Simulation summary

Calculations on the reaction Si-H + HF → Si-F + H2 of one molecule with one Si-H bond in a-SiCN:H with 21 at.% H (modeled as Si46N32C26H28) (at one 1.49 Å bond picked as typical, with the attacked Si bonded to H at 1.49, N at 1.81, C at 1.94 and C at 2.13 Å, and the leaving H to 1 Si) with r²SCAN+rVV10 (remark: this method missed its lab check on reaction energies; the glass is a bond-switching model; this glass's gap and easiest reactions may be those of defects) yield an energy of reaction (referenced to the free gas and pristine glass, with the byproduct desorbed to the gas phase, negative when favorable) of -1.52 eV.